{"compound": "V", "space_group": "Im-3m", "system": "(11-20) surface, 10.7 Å film", "method": "DFT-HSE06", "WF [eV]": 4.97, "expt.": "V (Im-3m): work function 4.3 eV (bulk)"}
{"compound": "PbClBr", "space_group": "#62", "system": "Bi atom occupying a Pb lattice site, 1 of 8 replaced", "method": "DFT-r2SCAN", "calculated maximum gap around the Fermi energy [eV]": 2.463, "calculated highest occupied to lowest unoccupied eigenvalue gap [eV]": 0.911}
{"compound": "Ca₃RhSn₃", "space_group": "#12", "system": "(110) surface plane, film thickness 8.4 Å", "method": "rVV10", "WF [eV]": 2.81}
{"compound": "Ga₃Al₃P₄As₂", "space_group": "#6", "system": "neutral Al vacancy (site 3 of 3), cell size N_atoms = 24", "method": "DD-r2SCANH", "remark": "doubtful: the moment doesn't fit the electron count, so bands are partly filled on this k-mesh", "calculated maximum gap around the Fermi energy [eV]": 1.150, "calculated highest occupied to lowest unoccupied eigenvalue gap [eV]": 0.000, "total spin moment ms of the cell [μB]": 1.5, "largest local magnetic moment (spin contribution) [μB]": 0.334}
{"compound": "AlSiCN", "space_group": "#156", "system": "(112̄0) surface plane, film thickness 6.2 Å", "method": "DFT-HSE06", "ionisation energy [eV]": 5.72}
{"compound": "LaAuAsH", "space_group": "#156", "system": "(112̄0) surface plane, film thickness 6.5 Å", "method": "DFT-HSE06", "calculated VBM–CBM gap [eV]": 0.71}
{"compound": "Al₂SiSe", "space_group": "#122", "method": "DFT-PBEsol", "elastic Debye temperature θD [K]": 383.2}
{"compound": "RbTlS", "space_group": "#12", "method": "DFT-HSE06", "calculated minimum vertical band gap [eV]": 2.303}
{"compound": "In₈Sn", "space_group": "#139", "system": "(001) surface plane, film thickness 7.5 Å", "method": "DFT-PBEsol", "WF [eV]": 4.04}
{"compound": "ordered Mg₀.₅Zn₀.₅Se₀.₇₅Te₀.₂₅", "space_group": "#8", "system": "(010) surface plane, film thickness 10.4 Å", "method": "DFT-PBEsol", "specific surface energy [J m-2]": 0.41}
{"compound": "TiTa₈", "space_group": "#139", "system": "(100) surface plane, film thickness 9.8 Å", "method": "DFT-r2SCAN", "WF [eV]": 3.77}
{"compound": "Fe₂CoGa", "space_group": "#123", "system": "Si atom occupying a Ga lattice site, 1 of 8 replaced", "method": "PBEsol+DMFT", "highest long-lived on-site d-electron moment in the paramagnetic (PM) phase [μB]": 1.813, "maximum instantaneous local moment of a d shell [μB]": 2.325}
{"compound": "ZrS₂", "space_group": "#166", "system": "sheet, 1L", "method": "MS2", "me* [m_0]": 0.52}
{"compound": "MgGaAs", "space_group": "#5", "system": "(100) surface plane, film thickness 7.4 Å", "method": "DFT (LDA)", "electron affinity (EA) [eV]": 4.46}
{"compound": "Hg3PbTe4", "space_group": "Pm-3m", "method": "DFT-r2SCAN", "density of states within about 0.4 eV of the Fermi energy [states/eV per atom]": 0.475, "isotropic shear modulus μ (Hill approximation) [GPa]": 16.36, "E_Hill [GPa]": 44.03, "VRH Poisson's ratio": 0.346, "longitudinal wave velocity of the polycrystalline aggregate [km s⁻¹]": 2.759, "transverse acoustic velocity vT in polycrystalline form [km s⁻¹]": 1.339}
{"compound": "Nb4N5", "space_group": "I4/m", "system": "(110) surface, 19.3 Å film", "method": "DFT-HSE06", "calculated VBM–CBM gap [eV]": 0.00}
{"compound": "Hf₂NbS₃Te₃", "space_group": "#156", "system": "Bi atom occupying a Nb lattice site, 1 of 4 replaced", "method": "HSE06+D3(BJ)", "density of states within about 0.4 eV of the Fermi energy [states/eV per atom]": 0.235}
{"compound": "TaIr", "space_group": "Pmma", "system": "Mn substituting for Ir (site 1 of 2), 1 in 12", "method": "DFT (LDA)", "density of states within about 0.4 eV of the Fermi energy [states/eV per atom]": 0.834}
{"compound": "Ta₅MoSi₈", "space_group": "#38", "method": "MACE-MPA-0 (machine-learned potential)", "enthalpy of formation [eV per atom]": -0.35}
{"compound": "SnSi3CGe3", "space_group": "R3m", "method": "DFT-r2SCAN", "cell volume per atom [Å^3/atom]": 19.9}
{"compound": "K₂SnBr₄", "space_group": "#12", "system": "(100) surface plane, film thickness 6.2 Å", "method": "DFT-HSE06", "electron affinity (EA) [eV]": 2.03}
{"compound": "ordered Hf₀.₇₅Ti₀.₂₅Al₂", "space_group": "#160", "method": "r2SCAN+D3(BJ)+SOC", "density of states within about 0.4 eV of the Fermi energy [states/eV per atom]": 0.352}
{"compound": "Li3NbO4", "space_group": "I-43m", "system": "Cd substituting for Li, 1 in 12", "method": "DFT-HSE06", "unit-cell parameter a [angstrom]": 8.525, "mean distance between the dopant and its 6 nearest neighbours [angstrom]": 2.259, "volumetric strain based on volume per atom [%]": 4.931}
{"compound": "MgTa₃B₈", "space_group": "#191", "system": "Ag atom occupying a Mg lattice site, 1 of 4 replaced", "method": "r2SCAN+SOC", "remark": "doubtful", "substitution energy [eV]": 2.69}
{"compound": "La₂ScGe₂", "space_group": "#127", "system": "(100) surface plane, film thickness 7.5 Å", "method": "PET-OMat-S (machine-learned potential)", "specific surface energy [J m-2]": 1.09}
{"compound": "Au₄InSn₂", "space_group": "#55", "method": "r2SCAN+SOC", "density of states within about 0.4 eV of the Fermi energy [states/eV per atom]": 0.338}
{"compound": "α-PbO", "space_group": "#129", "system": "Cr atom occupying a Pb lattice site, 1 of 16 replaced", "method": "DFT (LDA)", "remark": "doubtful: differences from other cells or methods may come from unequal k-meshes, smearings or other settings", "largest local magnetic moment (spin contribution) [μB]": 3.357}
{"compound": "FeCo₂Ni₂", "space_group": "#160", "system": "(112̄0) surface plane, film thickness 4.9 Å", "method": "DFT-r2SCAN", "mean NN distance [angstrom]": 2.348, "extent of the slab's atomic coordinates along the surface normal [angstrom]": 3.904, "separation of the closest pair of atoms [angstrom]": 2.333}
{"compound": "Hf₅ZrVN₇", "space_group": "#160", "system": "O atom occupying a N lattice site (site 6 of 7), O doping level: 4.76%", "method": "DFT-r2SCAN", "density of states within about 0.4 eV of the Fermi energy [states/eV per atom]": 0.358, "near-EF spin polarization [%]": 21.53, "total spin moment ms of the cell [μB]": 6.12, "largest local magnetic moment (spin contribution) [μB]": 1.819}
{"compound": "Ta₈Pt", "space_group": "#139", "system": "neutral Ta vacancy (14-fold site), tantalum-rich, 27 atoms/cell", "method": "DFT-HSE06", "remark": "doubtful: it includes the strain energy of another functional's geometry", "formation energy E_f [eV]": 3.22}
{"compound": "WNiSi", "space_group": "#62", "method": "SevenNet-l3i5 (machine-learned potential)", "cell volume per atom [Å^3/atom]": 12.9}
{"compound": "RhNi₂Pt₂", "space_group": "#12", "method": "MVS", "net spin moment [Bohr magnetons per atom]": 0.76}